At the r²SCAN+rVV10 level, the 121Sb Mössbauer effect in tetragonal BaCu2Sb3 [I4/mmm] shows a mean isomer shift against InSb of -0.61 mm/s. According to r2SCAN, the 121Sb Mössbauer spectrum of Sr2MnRh3Sb4 [P-4m2] has a mean isomer shift against InSb of 1.53 mm/s. At the r²SCAN+rVV10 level, the 121Sb Mössbauer effect in orthorhombic K2BaHgSb2 [Pmc21] shows a mean isomer shift against InSb of 0.44 mm/s. At the r²SCAN+rVV10 level, the 121Sb Mössbauer effect in monoclinic Ba4Sb2O [P21/m] shows a mean isomer shift against InSb of 1.07 mm/s. According to r2SCAN, the 121Sb Mössbauer effect in tetragonal La2Ir4AuSb3 [P-4m2] has a mean isomer shift against InSb of 2.38 mm/s. At the r²SCAN+rVV10 level, the 121Sb Mössbauer effect in orthorhombic Ca5Sn2Sb6 [Pbam] shows a mean isomer shift against InSb of 0.11 mm/s. At the r²SCAN+rVV10 level, the 121Sb Mössbauer spectrum of Rb2Sb2Te3S [P1] shows a mean isomer shift against InSb of -4.18 mm/s. At the r2SCAN level, the 121Sb Mössbauer spectrum of Co3IrSb12 [R-3] shows a mean isomer shift against InSb of -0.49 mm/s. At the r2SCAN level, the 121Sb Mössbauer effect in orthorhombic Hf5Sb3 [Pnma] shows a mean isomer shift against InSb of 2.39 mm/s. According to r²SCAN+rVV10, the 121Sb Mössbauer effect in orthorhombic Na2PuCdSb2 [Pmc21] has a mean isomer shift against InSb of 0.94 mm/s. At the r²SCAN+rVV10 level, the 121Sb Mössbauer effect in orthorhombic MgZrSb2 [Imm2] shows a mean isomer shift against InSb of 0.90 mm/s. According to r²SCAN+rVV10, the 121Sb Mössbauer effect in orthorhombic K4Sb3 [Cmcm] has a mean isomer shift against InSb of -0.07 mm/s.